Calculated properties

| compound | space group | functional | absorption of a small sphere in water (400 to 700 nm) [μm²/μm³] | absorption of a small sphere in water (700 to 1350 nm) [μm²/μm³] |
|---|---|---|---|---|
| Ca3 Mg2 Zn1 | P4/mmm | r²SCAN | 34 | 7.3 |